Q: What does r2SCAN+D3(BJ) give for Ge₄TeS₃Se₄ [P1] (remark: doubtful: it includes the strain energy of another functional's geometry)?
A: The E_mix (ref. GeSSe and GeTeSe, both P21/c) is 11.33 meV atom⁻¹.

Q: What does rev-vdW-DF2 give for Ge4Te3SSe4 [P1] (remark: doubtful: the cell and its end members may not have kept one structure)?
A: The E_mix (ref. GeSSe and GeTeSe, both P21/c) is 4.915 meV atom⁻¹.